DFT results

Within r2SCAN+rVV10, Rb<sub>4</sub>Cd<sub>3</sub>Br<sub>10</sub> in No. 139 is found to have an average volume per atom of 33.7 Å³/atom.
Within r2SCAN+U, FeH<sub>2</sub>P<sub>3</sub>O<sub>10</sub> in No. 14 is found to have a 3d-projected electron count per Fe site in the occupied bands of 5.6, a VBM-referenced center of mass of the occupied Fe 3d partial DOS of -5.44 eV, a 1s-projected electron count per H site in the occupied bands of 0.4, a VBM-referenced center of mass of the occupied H 1s partial DOS of -7.48 eV, a 3p-projected electron count per P site in the occupied bands of 1.1 and a VBM-referenced center of mass of the occupied P 3p partial DOS of -5.63 eV.
Within r2SCAN+rVV10, GdHI2 in P63/mmc is found to have a calculated smallest direct band-gap energy E<sub>g</sub>,dir of 2.72 eV and a calculated band-gap energy (incl. SOC) of 2.43 eV.
Within r2SCAN+U, V4O7F5 in P1 is found to have a Néel temperature of 6.2 K, a magnetic ordering temperature in the mean-field approximation of 32 K, a Curie-Weiss temperature θ<sub>CW</sub> of -28 K, a magnon energy bandwidth of 18 meV and a spin-wave velocity v<sub>sw</sub> (maximum) of 13 km/s.
Within r²SCAN, Th2Zn17-type Gd<sub>2</sub>Co<sub>17</sub> is found to have an unscreened Drude ħω_p of 3.61 eV, an energy of the lowest-lying plasmon of 9.08 eV, a plasmonic figure of merit −ε′/ε″ at 633 nm of 0.08, a fraction of incident sunlight absorbed by an opaque specimen of 35 %, a visible light transmission (VLT) through a 10 nm film of 19 % and a hyperbolic bandwidth of 0.00 eV.
GdAg<sub>2</sub>Zn<sub>3</sub> in No. 191 was studied in r²SCAN, where its average volume per atom equals 18.1 Å³/atom.
Fe<sub>2</sub>MnAl in No. 99 was studied in r²SCAN, where its ΔH<sub>f</sub> equals -0.14 eV atom⁻¹.
Within r²SCAN, PdTiO4 in Cmmm is found to have a Fermi-level density of states of 0.019 per eV per atom.
AgPaS<sub>3</sub> in No. 26 was studied in r²SCAN, where its Fermi-level density of states equals 0.036 per eV per atom.
tetragonal TaK2PN4 in #82 was studied in r²SCAN, where its energy separation ΔE to the next valence band equals 0.00 eV.
C<sub>22</sub>H<sub>28</sub>I<sub>4</sub>N<sub>4</sub>O<sub>2</sub>PtS<sub>2</sub> in No. 2 was studied in HSE, where its calculated bandgap equals 2.35 eV.
Within r2SCAN+rVV10, Pr3RuI3 in P21/m is found to have an average net Bader charge per Pr atom of 1.42 e, an average net Bader charge per Ru atom of -2.07 e and an average net Bader charge per I atom of -0.73 e.